Relaxed structures from a DFT study of the aqueous cleavage of the Si-O bond of Si(OH)3-OSi(NH2)3 (a cluster model of silicon oxynitride) by acid hydrolysis with H3O⁺; 3 further explicit waters

They can include metastable forms and fragments. Learned potentials proposed many of the starting structures.

The reactants' complex (18 H, 3 N, 8 O and 2 Si atoms, charge +1, singlet), relaxed in B3LYP-D4 in a continuum of water:
31
pbc="F F F"
N 2.49 -0.394 0.822
Si 0.935 -0.391 1.532
N 0.354 1.315 1.215
N 0.887 -0.793 3.161
O -0.136 -1.294 0.732
Si -1.197 -1.721 -0.437
O -2.367 -0.593 -0.556
O -0.39 -1.951 -1.83
O -1.988 -3.078 0.007
O -2.434 1.117 1.661
O 0.56 1.84 -1.594
O 1.895 -0.512 -1.948
O -2.036 1.377 -2.267
H 3.102 -1.181 1.048
H 3.035 0.47 0.872
H 0.848 2.022 1.774
H 0.453 1.592 0.21
H 0.027 -1.06 3.635
H 1.617 -0.509 3.811
H -2.27 0.126 -1.251
H -2.575 0.521 0.892
H -1.476 -3.878 0.198
H -0.666 1.394 1.444
H 0.469 -1.471 -1.957
H 2.631 -0.723 -2.543
H -1.083 1.599 -2.12
H 1.023 2.634 -1.904
H 2.255 -0.539 -1.023
H 1.115 1.072 -1.874
H -2.099 1.112 -3.197
H -2.981 1.897 1.483

The products' complex (18 H, 3 N, 8 O and 2 Si atoms, charge +1, singlet), relaxed in B3LYP-D4 in a continuum of water:
31
pbc="F F F"
N 0.806 1.023 1.608
Si -0.892 1.036 1.386
N -1.801 1.583 2.684
N -1.047 2.148 -0.077
O -1.517 -0.387 0.913
Si 1.228 -1.884 -0.803
O 1.948 -2.524 -2.121
O 1.326 -2.898 0.461
O 1.955 -0.44 -0.498
O 0.884 1.589 -2.071
O -0.363 -1.659 -1.146
O -0.962 -0.09 -3.193
O -0.566 -2.672 2.367
H 1.15 0.581 2.464
H 1.302 1.908 1.481
H -1.473 2.321 3.303
H -2.805 1.43 2.757
H -1.976 2.073 -0.515
H -0.34 1.961 -0.833
H 2.915 -2.561 -2.171
H 0.665 -2.829 1.203
H 1.63 0.057 0.304
H 1.466 2.277 -2.427
H 1.463 0.933 -1.62
H -0.294 0.606 -2.99
H -1.18 -0.851 0.097
H -0.606 -1.123 -1.959
H -0.935 3.138 0.18
H -0.707 -0.45 -4.056
H -0.227 -2.407 3.237
H -1.048 -1.889 2.034

An intermediate (18 H, 3 N, 8 O and 2 Si atoms, charge +1, singlet), relaxed in B3LYP-D4 in a continuum of water:
31
pbc="F F F"
N 1.728 0.815 -1.451
Si 0.765 -0.681 -1.05
N 1.843 -1.501 0.158
N 0.582 -1.702 -2.359
O -0.526 -0.188 -0.337
Si -1.746 0.468 0.755
O -2.331 1.353 -0.565
O -2.201 -1.139 1.071
O -0.506 1.122 1.712
O -0.45 2.358 -2.289
O 2.153 1.065 1.367
O -3.029 1.141 1.747
O -0.151 -2.898 1.522
H 2.126 1.226 -0.584
H 1.051 1.52 -1.845
H 2.238 -0.8 0.816
H 2.62 -2.048 -0.235
H 1.362 -2.162 -2.825
H -0.264 -1.699 -2.926
H -3.084 1.916 -0.335
H -2.965 -1.219 1.66
H -0.835 1.667 2.441
H -0.389 -3.754 1.135
H -1.161 2.054 -1.669
H 2.492 0.683 -2.125
H -0.42 3.322 -2.195
H 1.193 1.164 1.602
H 2.657 1.531 2.05
H -3.043 0.847 2.669
H 1.231 -2.15 0.721
H -0.937 -2.313 1.363
